First-principles data

formula  space group  case  functional  remark  result  measured
LuSi2TaO8  I-4  -  MACE-MPA-0+D3(BJ) (machine-learned potential)  -  incompressibility 230 GPa  -
ZnSn3O4  P4mm  at 6 GPa  optB88-vdW  -  cell volume per atom 16.0 Å³/atom  -
Ga3AlO6  Cm  +1.6% biaxial strain in the (001) plane  PBEsol  -  longest center-to-vertex distance in the Ga coordination polyhedron 2.111 Å; out-of-plane strain normal to (001) -0.914 %  -
NbTiV2O8  Pm  -  PBE  -  cell volume per atom 10.8 Å³/atom  -
C54-titanium disilicide  -  -0.75% uniaxial strain along [100]  PBE  -  electronic density of states near the Fermi level (within about 0.2 eV) 0.379 states/eV per atom; strain energy 0.794 meV per atom; σ (uniaxial, tension positive) -2.177 GPa  -
rubidium tantalate (RbTaO3)  Amm2  -  r2SCAN  -  wavenumber of the lowest-lying optical phonon at the Brillouin zone centre (negative if imaginary) 40.87 cm⁻¹  -
HfMo2IrO8  C2/m  -  TPSS  -  net spin moment 0.25 Bohr magnetons per atom  -
ScGa2AlN4  P3m1  +2.4% biaxial strain in the (0001) plane  PET-OMat-S (machine-learned potential)  -  strain energy 13.79 meV per atom; avg. in-plane stress (+ = tension) 7.208 GPa  -
Cu6Sb3As  R-3m  -  r2SCAN  doubtful  electronic density of states near the Fermi level (within about 0.2 eV) 0.542 states/eV per atom  -
ZrSnO4  P-3m1  +0.75% biaxial strain in the (0001) plane  PBE+D3(BJ)  -  strain energy 1.733 meV per atom; avg. in-plane stress (+ = tension) 2.890 GPa  -
TaW2N3  Cm  -  PBEsol  -  electronic density of states near the Fermi level (within about 0.2 eV) 0.424 states/eV per atom  -
InAlPAs  Pmm2  +5.4% shear strain between [100] and [010]  PBEsol  -  average nearest-neighbor distance 2.485 Å; distance from phosphorus to the closest atom in its first coordination shell 2.401 Å; longest center-to-vertex distance in the P coordination polyhedron 2.540 Å  -
WMo  Ama2  +3.6% biaxial strain in the (010) plane  PBEsol  -  cell volume per atom 16.4 Å³/atom  -
GeTiO4  Cmmm  on the lattice of GeSiO4  PBEsol  -  static k value 27.4  -
TaNbMo2Se8  -  2D form, -0.75% uniaxial strain in its plane, at right angles to a shortest lattice vector  LDA  -  electronic density of states near the Fermi level (within about 0.2 eV) 0.626 states/eV per atom  -
Al2NAs  P3m1  -  vdW-DF  -  ΔH_f -0.70 eV/atom  -
manganese bismuthide (MnBi)  P63/mmc  -  PET-OMat-S (machine-learned potential)  -  wavenumber of the lowest-lying optical phonon at the Brillouin zone centre (negative if imaginary) 83.73 cm⁻¹  -
lutetium orthoniobate (LuNbO4)  P-4m2  on the lattice of ScNbO4  GW (G0W0 from PBE)  doubtful: the step to a band edge, which was taken from another method's bands, may not hold here  calculated smallest valence-to-conduction band gap at the same k-point 1.424 eV  -
WOS  Cmmm  -1% uniaxial strain along [100]  LAK  -  electronic density of states near the Fermi level (within about 0.2 eV) 0.368 states/eV per atom  -
Ba6SiN2Te  P-6m2  -  MACE-MPA-0 (machine-learned potential)  -  C11 52.50 GPa; C12 20.98 GPa; C13 7.11 GPa; C33 51.58 GPa; C44 -28.70 GPa  -
InGaSSe  -  2D form, -0.5% biaxial strain in its plane  r2SCAN  -  hole eff. mass (directional harmonic avg.) 2.907 mₑ; strain energy 0.552 meV per atom; average in-plane stress σ_2D (+ tensile, − compressive) -0.481 N/m  -
wurtzite gallium(III) antimonide  P63mc  -  WC  -  C44 23.92 GPa; ν_H 0.255; calculated Vickers hardness (empirical relation) 4.450 GPa; aggregate compressional wave velocity V_P 4.046 km/s; transverse elastic wave velocity in the polycrystal 2.321 km/s; Debye characteristic temperature from elastic data 249.7 K  GaSb (F-43m): Knoop hardness 450 kgf/mm² (25 g load, orientation-dependent), longitudinal speed of sound 4.3 km/s, transverse speed of sound 2.52 km/s, Debye temperature 266 K; GaSb (sphalerite, F-43m): Poisson's ratio 0.3
Mg4S3Te  P3m1  -  WC  doubtful: it includes the strain energy of another functional's geometry  ΔH_f -1.25 eV/atom  -
PbAl2S4  Cccm  -2% biaxial strain in the (001) plane  PBEsol  -  longest center-to-vertex distance in the Al coordination polyhedron 2.282 Å; out-of-plane strain normal to (001) 1.588 %  -